Neutral antisite Al on the La sublattice in La2Zn3InAl4 (space group P-4m2, tetragonal) (30-atom cell, from the pure elements) was studied in GGA-PBEsol, where its defect formation enthalpy ΔHf equals 3.1 eV. A neutral O vacancy (next to 2 Nb) in NaBa3Nb2O9 (space group P-3m1, trigonal) (30-atom cell, from the pure elements) was studied in HSE06 (remark: doubtful: it includes the strain energy of another functional's geometry), where its defect formation enthalpy ΔHf equals -2.0 eV.